{"compound": "V₂Fe₅SiB₂", "space_group": "P4/mbm, No. 127", "method": "r2SCAN", "main component V_zz of the EFG tensor at V [×10²¹ V/m²]": 3.66, "quadrupole asymmetry parameter for vanadium": 0.27, "magnitude of C_Q(V) [MHz]": 4.60, "highest-frequency V NQR line [MHz]": 0.979, "main component V_zz of the EFG tensor at Si [×10²¹ V/m²]": 1.93, "quadrupole asymmetry parameter for silicon": 0.02}
{"compound": "Ta₄Nb₂W₅", "space_group": "P1̄, No. 2", "method": "r2SCAN", "volume [Å³/atom]": 17}